* delta-gallium monoselenide, 2D sheet, layer count 4: HSE06@PBE ionization energy 5.60 eV; vs measured: GaSe (phase not stated): ionisation energy = 5.4 eV